Calculated properties

Within PBE0-D3(BJ), the gas-phase reaction SiHMe3 + NH3 → SiHMe2(NH2) + CH4 is found to have a magnitude of the transition state's imaginary frequency of 982 cm-1, a N-H distance in the transition state (breaking bond) of 1.141 Å, a Si-C distance in the transition state (breaking bond) of 2.433 Å, a C-H distance in the transition state (forming bond) of 1.591 Å and a Si-N distance in the transition state (forming bond) of 1.890 Å.
the gas-phase reaction WOCl4 + H2 → W(O)HCl3 + HCl was studied in PBE0-D3(BJ), where its magnitude of the transition state's imaginary frequency equals 280 cm-1, its H-H distance in the transition state (breaking bond) equals 1.034 Å, its W-Cl distance in the transition state (breaking bond) equals 2.668 Å, its Cl-H distance in the transition state (forming bond) equals 1.485 Å and its W-H distance in the transition state (forming bond) equals 1.789 Å.
the gas-phase reaction SiH3(NMe2) + HF → SiH3F + HNMe2 was studied in PBE0-D3(BJ), where its magnitude of the transition state's imaginary frequency equals 520 cm-1, its F-H distance in the transition state (breaking bond) equals 1.254 Å, its Si-N distance in the transition state (breaking bond) equals 1.841 Å, its N-H distance in the transition state (forming bond) equals 1.170 Å and its Si-F distance in the transition state (forming bond) equals 2.260 Å.
the gas-phase reaction SiI3N(CH3)2 → SiIN(CH3)2 + I2 was studied in PBE0-D3(BJ), where its magnitude of the transition state's imaginary frequency equals 216 cm-1, its shortest Si-I distance in the transition state (breaking bond) equals 2.399 Å, its longest Si-I distance in the transition state (breaking bond) equals 3.821 Å and its I-I distance in the transition state (forming bond) equals 3.678 Å.
Within PBE0-D3(BJ), the gas-phase reaction W(NEtMe)5 → WH(NEtMe)4 + MeN=CHMe is found to have a magnitude of the transition state's imaginary frequency of 328 cm-1, a C-H distance in the transition state (breaking bond) of 1.838 Å, a W-N distance in the transition state (breaking bond) of 2.322 Å and a W-H distance in the transition state (forming bond) of 1.835 Å.
the gas-phase reaction SeH(SH) → Se + H2S was studied in PBE0-D3(BJ), where its magnitude of the transition state's imaginary frequency equals 828 cm-1, its Se-H distance in the transition state (breaking bond) equals 1.910 Å, its Se-S distance in the transition state (breaking bond) equals 2.299 Å and its S-H distance in the transition state (forming bond) equals 1.430 Å.
the gas-phase reaction La(iPr-amd)3 + H2O → La(OH)(iPr-amd)2 + HiPr-amd (iPr-amd: N,N'-diisopropylacetamidinato) was studied in PBE0-D3(BJ), where its magnitude of the transition state's imaginary frequency equals 509 cm-1, its O-H distance in the transition state (breaking bond) equals 1.145 Å, its La-N distance in the transition state (breaking bond) equals 3.009 Å, its N-H distance in the transition state (forming bond) equals 1.354 Å and its La-O distance in the transition state (forming bond) equals 2.472 Å.
the gas-phase reaction P(OMe)3 + NH3 → P(NH2)(OMe)2 + MeOH was studied in PBE0-D3(BJ), where its magnitude of the transition state's imaginary frequency equals 360 cm-1, its N-H distance in the transition state (breaking bond) equals 1.472 Å, its P-O distance in the transition state (breaking bond) equals 2.053 Å, its O-H distance in the transition state (forming bond) equals 1.058 Å and its P-N distance in the transition state (forming bond) equals 1.936 Å.
Within PBE0-D3(BJ), the gas-phase reaction Ga(acac)3 + HF → GaF(acac)2 + Hacac (acac: acetylacetonato) is found to have a magnitude of the transition state's imaginary frequency of 216 cm-1, a F-H distance in the transition state (breaking bond) of 1.075 Å, a Ga-O distance in the transition state (breaking bond) of 2.045 Å, a O-H distance in the transition state (forming bond) of 1.279 Å and a Ga-F distance in the transition state (forming bond) of 2.169 Å.
Within PBE0-D3(BJ), the gas-phase reaction Hf(nPr)(OMe)3 → HfH(OMe)3 + propene is found to have a magnitude of the transition state's imaginary frequency of 385 cm-1, a C-H distance in the transition state (breaking bond) of 1.738 Å, a Hf-C distance in the transition state (breaking bond) of 2.475 Å and a Hf-H distance in the transition state (forming bond) of 1.904 Å.
the gas-phase reaction Ta(NEt2)5 → Ta(NHEt)(NEt2)4 + C2H4 was studied in PBE0-D3(BJ), where its magnitude of the transition state's imaginary frequency equals 841 cm-1, its C-H distance in the transition state (breaking bond) equals 1.724 Å, its N-C distance in the transition state (breaking bond) equals 1.558 Å and its N-H distance in the transition state (forming bond) equals 1.130 Å.
Within PBE0-D3(BJ), the gas-phase reaction SiH2(NMe2)2 → Si(NMe2)2 + H2 is found to have a magnitude of the transition state's imaginary frequency of 1255 cm-1, a shortest Si-H distance in the transition state (breaking bond) of 1.519 Å, a longest Si-H distance in the transition state (breaking bond) of 1.740 Å and a H-H distance in the transition state (forming bond) of 1.137 Å.
Within PBE0-D3(BJ), the gas-phase reaction V(NEtMe)4 → VH(NEtMe)3 + MeN=CHMe is found to have a magnitude of the transition state's imaginary frequency of 226 cm-1, a C-H distance in the transition state (breaking bond) of 1.869 Å, a V-N distance in the transition state (breaking bond) of 2.424 Å and a V-H distance in the transition state (forming bond) of 1.725 Å.
Within PBE0-D3(BJ), the gas-phase reaction SiH3F → SiHF + H2 is found to have a magnitude of the transition state's imaginary frequency of 1202 cm-1, a shortest Si-H distance in the transition state (breaking bond) of 1.508 Å, a longest Si-H distance in the transition state (breaking bond) of 1.674 Å and a H-H distance in the transition state (forming bond) of 1.248 Å.
the gas-phase reaction Sn(NEtMe)4 → SnH(NEtMe)3 + MeN=CHMe was studied in PBE0-D3(BJ), where its magnitude of the transition state's imaginary frequency equals 768 cm-1, its C-H distance in the transition state (breaking bond) equals 1.776 Å, its Sn-N distance in the transition state (breaking bond) equals 2.266 Å and its Sn-H distance in the transition state (forming bond) equals 1.956 Å.
Within PBE0-D3(BJ), the gas-phase reaction Zr(iPr)Cl3 → ZrHCl3 + propene is found to have a magnitude of the transition state's imaginary frequency of 273 cm-1, a C-H distance in the transition state (breaking bond) of 1.794 Å, a Zr-C distance in the transition state (breaking bond) of 2.560 Å and a Zr-H distance in the transition state (forming bond) of 1.841 Å.
the gas-phase reaction TiCp(OMe)3 → TiCpH(OMe)2 + HCHO was studied in PBE0-D3(BJ), where its magnitude of the transition state's imaginary frequency equals 224 cm-1, its C-H distance in the transition state (breaking bond) equals 1.582 Å, its Ti-O distance in the transition state (breaking bond) equals 2.883 Å and its Ti-H distance in the transition state (forming bond) equals 1.760 Å.
Within PBE0-D3(BJ), the gas-phase reaction MoHCl3 → MoCl2 + HCl is found to have a magnitude of the transition state's imaginary frequency of 486 cm-1, a Mo-H distance in the transition state (breaking bond) of 2.433 Å, a Mo-Cl distance in the transition state (breaking bond) of 2.600 Å and a Cl-H distance in the transition state (forming bond) of 1.312 Å.
Within PBE0-D3(BJ), the gas-phase reaction TaH5 + H2S → TaH4(SH) + H2 is found to have a magnitude of the transition state's imaginary frequency of 689 cm-1, a S-H distance in the transition state (breaking bond) of 1.571 Å, a Ta-H distance in the transition state (breaking bond) of 1.867 Å, a H-H distance in the transition state (forming bond) of 1.131 Å and a Ta-S distance in the transition state (forming bond) of 2.601 Å.
Within PBE0-D3(BJ), the gas-phase reaction Cr(acac)3 + H2O → Cr(OH)(acac)2 + Hacac (acac: acetylacetonato) is found to have a magnitude of the transition state's imaginary frequency of 618 cm-1, a O-H distance in the transition state (breaking bond) of 1.417 Å, a Cr-O distance in the transition state (breaking bond) of 2.113 Å, a O-H distance in the transition state (forming bond) of 1.100 Å and a Cr-O distance in the transition state (forming bond) of 1.919 Å.
Within PBE0-D3(BJ), the gas-phase reaction Ge(tBu)4 → GeH(tBu)3 + Me2C=CH2 is found to have a magnitude of the transition state's imaginary frequency of 1410 cm-1, a C-H distance in the transition state (breaking bond) of 1.366 Å, a Ge-C distance in the transition state (breaking bond) of 2.774 Å and a Ge-H distance in the transition state (forming bond) of 1.713 Å.
Within PBE0-D3(BJ), the gas-phase reaction HfBr4 + HF → HfFBr3 + HBr is found to have a magnitude of the transition state's imaginary frequency of 473 cm-1, a F-H distance in the transition state (breaking bond) of 1.233 Å, a Hf-Br distance in the transition state (breaking bond) of 2.829 Å, a Br-H distance in the transition state (forming bond) of 1.620 Å and a Hf-F distance in the transition state (forming bond) of 2.059 Å.
Within PBE0-D3(BJ), the gas-phase reaction Nb(NEtMe)5 + NH3 → Nb(NH2)(NEtMe)4 + HNEtMe is found to have a magnitude of the transition state's imaginary frequency of 1249 cm-1, a N-H distance in the transition state (breaking bond) of 1.242 Å, a Nb-N distance in the transition state (breaking bond) of 2.345 Å, a N-H distance in the transition state (forming bond) of 1.344 Å and a Nb-N distance in the transition state (forming bond) of 2.279 Å.
Within PBE0-D3(BJ), the gas-phase reaction Si3H8 + HF → SiH(SiH3)2F + H2 is found to have a magnitude of the transition state's imaginary frequency of 1089 cm-1, a F-H distance in the transition state (breaking bond) of 1.252 Å, a Si-H distance in the transition state (breaking bond) of 1.708 Å, a H-H distance in the transition state (forming bond) of 0.940 Å and a Si-F distance in the transition state (forming bond) of 2.001 Å.
the gas-phase reaction SiH3F → SiH2 + HF was studied in PBE0-D3(BJ), where its magnitude of the transition state's imaginary frequency equals 1209 cm-1, its Si-H distance in the transition state (breaking bond) equals 1.679 Å, its Si-F distance in the transition state (breaking bond) equals 1.964 Å and its F-H distance in the transition state (forming bond) equals 1.135 Å.
the gas-phase reaction SiMe3(OEt) + NH3 → SiMe2(NH2)(OEt) + CH4 was studied in PBE0-D3(BJ), where its magnitude of the transition state's imaginary frequency equals 1089 cm-1, its N-H distance in the transition state (breaking bond) equals 1.155 Å, its Si-C distance in the transition state (breaking bond) equals 2.422 Å, its C-H distance in the transition state (forming bond) equals 1.567 Å and its Si-N distance in the transition state (forming bond) equals 1.866 Å.
Within PBE0-D3(BJ), the gas-phase reaction Sn(NEt2)4 + NH3 → Sn(NH2)(NEt2)3 + HNEt2 is found to have a magnitude of the transition state's imaginary frequency of 1194 cm-1, a N-H distance in the transition state (breaking bond) of 1.300 Å, a Sn-N distance in the transition state (breaking bond) of 2.236 Å, a N-H distance in the transition state (forming bond) of 1.274 Å and a Sn-N distance in the transition state (forming bond) of 2.276 Å.
Within PBE0-D3(BJ), the gas-phase reaction Sb(OEt)3 + HF → SbF(OEt)2 + EtOH is found to have a magnitude of the transition state's imaginary frequency of 291 cm-1, a F-H distance in the transition state (breaking bond) of 1.246 Å, a Sb-O distance in the transition state (breaking bond) of 2.144 Å, a O-H distance in the transition state (forming bond) of 1.109 Å and a Sb-F distance in the transition state (forming bond) of 2.374 Å.
the gas-phase reaction Cd(OEt)2 → CdH(OEt) + MeCHO was studied in PBE0-D3(BJ), where its magnitude of the transition state's imaginary frequency equals 692 cm-1, its C-H distance in the transition state (breaking bond) equals 1.497 Å, its Cd-O distance in the transition state (breaking bond) equals 2.254 Å and its Cd-H distance in the transition state (forming bond) equals 1.824 Å.
Within PBE0-D3(BJ), the gas-phase reaction Ti(NHMe)(NMe2)3 → TiH(NMe2)3 + HN=CH2 is found to have a magnitude of the transition state's imaginary frequency of 164 cm-1, a C-H distance in the transition state (breaking bond) of 2.325 Å, a Ti-N distance in the transition state (breaking bond) of 2.394 Å and a Ti-H distance in the transition state (forming bond) of 1.768 Å.
the gas-phase reaction S(OtBu)2 → S(OH)(OtBu) + Me2C=CH2 was studied in PBE0-D3(BJ), where its magnitude of the transition state's imaginary frequency equals 1385 cm-1, its C-H distance in the transition state (breaking bond) equals 1.268 Å, its O-C distance in the transition state (breaking bond) equals 2.467 Å and its O-H distance in the transition state (forming bond) equals 1.390 Å.
the gas-phase reaction SiMe3Et → SiHMe3 + C2H4 was studied in PBE0-D3(BJ), where its magnitude of the transition state's imaginary frequency equals 684 cm-1, its C-H distance in the transition state (breaking bond) equals 1.680 Å, its Si-C distance in the transition state (breaking bond) equals 2.350 Å and its Si-H distance in the transition state (forming bond) equals 1.629 Å.